{"compound": "strontium titanate (SrTiO3)", "space_group": "No. 221", "system": "cleavage fracture on (110) planes, cubic perovskite, stepped cleavage in a 5.52 × 7.81 Å surface cell", "method": "HSE06 on r2SCAN geometries", "remark": "not checked against measurements; in r2SCAN the structure is unstable, or nearly so, even before it's strained; may depend on the slab's thickness", "relaxed work of separation (both faces together, for the lowest structure found in r2SCAN) [J/m²]": 2.22}